Calculated properties

monoclinic hafnium oxide, substitutional lanthanum impurity at the hafnium site complexed with a substitutional niobium impurity at the hafnium site (La_Hf–Nb_Hf), charge -1, spin 1/2, about C1 symmetry, nucleus: O with 1 Hf at 2.01 Å, 1 Nb at 2.02 Å and 1 La at 2.39 Å, 2.02 Å from the atom with the most spin by PBEsol on HSE06 geometries → ¹⁷O hyperfine coupling (Axx + Ayy + Azz)/3 4.50 MHz, ¹⁷O anisotropic hfi parameter (A∥ − a)/2 -4.44 MHz, CQ(¹⁷O) -1.77 MHz, N↑ − N↓ in the atom's Voronoi cell 0.043 electrons
monoclinic ZrO2 in P21/c, Nb on Zr's site next to Sr on Zr's site, charge 0, spin 1/2, about C1 symmetry, nucleus: O with 2 Zr at 2.04 to 2.10 Å, 1 O at 2.09 Å and 1 Sr at 2.38 Å, with the most spin by HSE06 (remark: this charge is never the stable one) → ¹⁷O hyperfine coupling (Axx + Ayy + Azz)/3 -55.8 MHz, ¹⁷O anisotropic hfi parameter (A∥ − a)/2 -87.4 MHz, CQ(¹⁷O) -8.70 MHz, EFG asymmetry (Vxx − Vyy)/Vzz 0.26, N↑ − N↓ in the atom's Voronoi cell 0.538 electrons, site-projected net spin of s character (PAW sphere) 0.011 electrons
alpha-alumina in R-3c, rhombohedral, substitutional zinc impurity at the aluminum site complexed with a substitutional zinc impurity at the aluminum site (Zn_Al–Zn_Al), charge 0, spin 1, about Ci symmetry, nucleus: O with 3 Al at 1.83 to 1.94 Å and 1 Zn at 1.93 Å, 2.82 Å from the atom with the most spin, mean of 2 alike by PBEsol on HSE06 geometries (remark: HSE06, which gave the structure, may spread the hole too far) → ¹⁷O hyperfine coupling (Axx + Ayy + Azz)/3 -4.93 MHz, ¹⁷O anisotropic hfi parameter (A∥ − a)/2 -7.60 MHz, CQ(¹⁷O) 2.94 MHz, N↑ − N↓ in the atom's Voronoi cell 0.091 electrons
HZO (HfZrO4) in Pc, monoclinic, substitutional tungsten impurity at the hafnium site complexed with a hydrogen interstitial (W_Hf–H_i), polar orthorhombic phase, Hf and Zr in alternate (001) planes, charge -1, spin 1, about C1 symmetry, nucleus: O with 2 Zr at 2.01 to 2.14 Å, 1 W at 2.05 Å and 1 H at 2.30 Å, 2.05 Å from the atom with the most spin by DD-PBE0 on HSE06 geometries → ¹⁷O hyperfine coupling (Axx + Ayy + Azz)/3 -5.07 MHz, ¹⁷O anisotropic hfi parameter (A∥ − a)/2 3.44 MHz, N↑ − N↓ in the atom's Voronoi cell 0.099 electrons
B1 magnesium oxide, substitutional technetium impurity at the magnesium site (Tc_Mg), charge +3, spin 1, about D4h symmetry, nucleus: O with 1 Tc at 2.01 Å and 5 Mg at 2.16 to 2.28 Å, 2.01 Å from the atom with the most spin, mean of 2 alike by PBEsol on HSE06 geometries → ¹⁷O hyperfine coupling (Axx + Ayy + Azz)/3 -1.05 MHz, ¹⁷O anisotropic hfi parameter (A∥ − a)/2 4.87 MHz, CQ(¹⁷O) -3.00 MHz, N↑ − N↓ in the atom's Voronoi cell 0.122 electrons
β-gallium oxide, substitutional beryllium impurity at the gallium site complexed with a substitutional hafnium impurity at the gallium site (Be_Ga–Hf_Ga), charge +1, spin 1/2, on the Ga site with 4 O at a mean 1.84 Å and the Ga site with 6 O at a mean 2.00 Å, about C1 symmetry, nucleus: O with 1 Be at 1.87 Å and 2 Ga at 2.11 Å, with the most spin by DD-PBE0 on HSE06 geometries → ¹⁷O hyperfine coupling (Axx + Ayy + Azz)/3 -54.0 MHz, ¹⁷O anisotropic hfi parameter (A∥ − a)/2 -134 MHz, CQ(¹⁷O) -14.4 MHz, N↑ − N↓ in the atom's Voronoi cell 0.921 electrons